DFT results

| formula | symmetry | method | bulk modulus [GPa] |
|---|---|---|---|
| Sr3Pd2As3 | Cmcm | DFT-PBEsol | 57 |
| Co4Ni | I4/m | EAM (force field) | 177 |
| RbLiH2Cl4 | I222 | DFT-PBEsol | 14 |
| NaAg4Cl5 | I4/mmm | DFT-PBEsol | 49 |
| Li2In4Bi2SeS3 | C2 | DFT-PBEsol | 34 |
| BaSrCuAsO | Pm | DFT-PBEsol | 59 |
| Cd5HgS2Se4 | P3 | DFT-PBEsol | 54 |
| Cs2SbOF5 | I4mm | SevenNet-0 (machine-learned potential) | 12 |